First-principles data

compound & space group & functional & remark & result \\
\hline
CdLa$_5$Si$_2$ & I4/mcm, No. 140 & r²SCAN & - & mean Bader charge (La) 1.04 e; mean Bader charge (Cd) -1.89 e; mean Bader charge (Si) -1.66 e \\
CaPtAgGa2 & P4/nmm & r²SCAN & - & mean Bader charge (Ca) 1.45 e; mean Bader charge (Pt) -1.55 e; mean Bader charge (Ag) -0.46 e; mean Bader charge (Ga) 0.28 e \\
KNpO$_5$Rb$_2$ & Immm, No. 71 & r2SCAN shifted to the HSE06 gap & - & onset of direct absorption at 1 per μm 4.17 eV; computed onset above band gap 1.07 eV; onset of direct absorption at 10 per μm 4.21 eV; direct absorption at 589 nm 0.00 per μm; efficiency of an ideal solar cell 0.5 μm thick by direct absorption 0.4 % \\
Ag$_7$Al$_3$Y$_2$ & P2/m, No. 10 & r²SCAN & - & field gradient Vzz (Y) 5.43 ×10²¹ V/m²; field gradient's asymmetry (Y) 0.20 \\
Sn$_3$Sr$_4$Tl & Pmm2, No. 25 & r²SCAN & - & nearest neighbours (Sn–Sn) 2.97 Å; nearest neighbours (Tl–Sn) 3.02 Å; nearest neighbours (Sr–Tl) 3.43 Å; nearest neighbours (Sr–Sn) 3.46 Å \\
molybdenum tetrafluoride oxide (MoOF$_4$) & P2$_1$/c, No. 14 & HSE06 & - & computed least direct gap 5.59 eV; computed band gap with spin-orbit coupling 5.56 eV \\
CuF$_6$MgZn & P4$_2$nm, No. 102 & r2SCAN+U & - & electrons per atom (filled shells, Cu 3d) 9.1; band centre from the valence band top (filled shells, Cu 3d) -2.97 eV; electrons per atom (filled shells, Zn 3d) 10; band centre from the valence band top (filled shells, Zn 3d) -3.21 eV; electrons per atom (filled shells, F 2p) 5.8; band centre from the valence band top (filled shells, F 2p) -3.13 eV \\
GeHf$_2$P & P6$_3$/mmc, No. 194 & r²SCAN & - & permittivity at 633 nm (ε1) 11; permittivity at 633 nm (ε2) 21 \\
AgMnS$_4$Zn$_2$ & I-42m, No. 121 & r²SCAN & metallic, and in good metals electrons carry most of the heat & bulk over shear modulus 3.86; longitudinal sound speed 4.70 km/s; transverse sound speed 2.06 km/s; mean sound speed 2.33 km/s; Debye temperature 253 K; minimum lattice thermal conductivity 0.65 W/(m K) \\
La5PtGe2 & Pbam & r²SCAN & - & interband ε2 (3 eV) 11; interband ε2 (5 eV) 9.1 \\
AsCS$_2$Y$_4$ & I4/mmm, No. 139 & r²SCAN & - & band centre from the Fermi level (filled shells, As 4p) -2.85 eV; electrons per atom (filled shells, S 3p) 4.7; band centre from the Fermi level (filled shells, S 3p) -5.24 eV \\
Cl$_9$Cs$_3$W$_2$ & P6$_3$/mmc, No. 194 & r2SCAN+U+rVV10 & - & elastic constant (C11) 31.6 GPa; elastic constant (C12) 11.2 GPa; elastic constant (C13) 8.1 GPa; elastic constant (C33) 28.4 GPa; elastic constant (C44) 7.7 GPa \\
S$_4$Sn$_3$Sr & Pm, No. 6 & r2SCAN+rVV10 & - & distance to the next valence band 0.49 eV \\
CFe$_2$GeLa & Cmcm, No. 63 & r²SCAN & - & shear modulus 63.8 GPa; Young's modulus 160 GPa; Poisson ratio 0.25; density 6.98 g/cm³; hydrostatic bulk modulus 107 GPa; universal anisotropy index 0.38 \\
Br$_6$Fr$_2$GdNa & Fm-3m, No. 225 & r2SCAN+rVV10 & - & computed least direct gap 3.59 eV; computed band gap with spin-orbit coupling 3.35 eV \\
CrCm$_2$O$_6$ & C2/c, No. 15 & r2SCAN shifted to the HSE06 gap & - & refractive index at 589 nm (at 15° from c) 2.50; refractive index at 589 nm (along b) 2.51; refractive index at 589 nm (at 32° from a) 2.54 \\
Pd3CuS & P21 & r²SCAN & - & mean Bader basin volume (Pd) 16.1 Å³; mean Bader basin volume (Cu) 11.4 Å³; mean Bader basin volume (S) 14.9 Å³ \\
InLa$_2$Y$_3$ & Cmmm, No. 65 & r²SCAN & - & volume 32.8 Å³ per atom \\
AuScSnS3 & Cmcm & r²SCAN & - & gap slope with pressure -116 meV/GPa; computed gap slope with log volume 5.86 eV; computed least direct gap slope with log volume 3.52 eV; hydrostatic bulk modulus 50.5 GPa \\
NiO$_8$P$_2$Ti & P2$_1$/m, No. 11 & r2SCAN+U & - & volume 11.4 Å³ per atom \\
Ag$_2$Cl$_6$KMn & P1, No. 1 & r2SCAN+U+rVV10 & - & nearest neighbours (Mn–Cl) 2.51 Å; nearest neighbours (Ag–Cl) 2.53 Å; nearest neighbours (K–Cl) 2.98 Å \\
CrNi$_{14}$W & P4/mmm, No. 123 & r²SCAN & - & mean Bader basin volume (W) 13.2 Å³; mean Bader basin volume (Cr) 9.6 Å³; mean Bader basin volume (Ni) 10.9 Å³ \\
LaNaS$_4$U & Imma, No. 74 & r2SCAN+rVV10 shifted to the HSE06 gap & - & refractive index at 589 nm (along a) 2.91; refractive index at 589 nm (along b) 2.24; refractive index at 589 nm (along c) 2.31 \\
Cu$_4$InYb & F-43m, No. 216 & r²SCAN & - & elastic constant (C11) 160 GPa; elastic constant (C12) 82.0 GPa; elastic constant (C44) 59.1 GPa \\
CuMnZr$_6$ & I4/mmm, No. 139 & r²SCAN & - & absorption of a small sphere in water (400 to 700 nm) 16 μm²/μm³; absorption of a small sphere in water (700 to 1350 nm) 4.0 μm²/μm³ \\
TbCl2F & C2/c & GW (G0W0@r2SCAN) & 4f levels left out & computed least direct gap 8.10 eV; quasiparticle weight at valence top 0.80; quasiparticle weight at conduction bottom 0.84 \\
C$_2$InMn$_4$Zn & P-6m2, No. 187 & r²SCAN & - & plasma frequency 2.52 eV; rms Fermi velocity 3.33 ×10⁵ m/s; resistivity times mean free path 27.1 ×10⁻¹⁶ Ω m²; lowest plasma frequency 2.50 eV; highest plasma frequency 2.55 eV; resistivity times mean free path along best axis 26.0 ×10⁻¹⁶ Ω m² \\
Ag$_2$InS$_4$Sb & Pmn2$_1$, No. 31 & r2SCAN+rVV10 & - & electron density of states mass 0.68 m_e; effective density of conduction states at 300 K 1.4e+19 per cm³; distance to the next conduction band 0.00 eV; hole mass 0.89 m_e; hole density of states mass 0.99 m_e; effective density of valence states at 300 K 2.5e+19 per cm³ \\
Zr2V3Pt & P63/mmc & r²SCAN & - & nearest neighbours (V–V) 2.48 Å; nearest neighbours (V–Pt) 2.67 Å; nearest neighbours (Zr–Pt) 3.01 Å \\
CdCl$_8$CsFe$_2$ & P-1, No. 2 & r2SCAN+U+rVV10 & - & nearest neighbours (Fe–Cl) 2.18 Å; nearest neighbours (Cd–Cl) 2.51 Å; nearest neighbours (Cs–Cl) 3.57 Å \\
FeMnRuSi & F-43m, No. 216 & r²SCAN & - & net moment 0.00 μB per atom \\
Y2CoCu & P21/m & r²SCAN & - & elastic constant (C46) 1.5 GPa \\